According to HSE06, W on Zn's site in MgZnO2 (Pmc21) (an ordered alloy) has a nearest-neighbour W–O distance, charge state +4 of 1.81 Å, a W off-site displacement, q = +4 of 0.25 Å, a nearest-neighbour W–O distance, charge state +3 of 1.84 Å, a W off-site displacement, q = +3 of 0.31 Å, a nearest-neighbour W–O distance, charge state +2 of 1.93 Å and a W off-site displacement, q = +2 of 0.33 Å.